Formula  Symmetry  Method  Spectral position of the reflectivity minimum [nm]  Reflectivity at the dip [%]
PdPtAl2  Fm-3m  r2SCAN meta-GGA  490  22
monoclinic La2BC2  #12  r2SCAN meta-GGA  560  21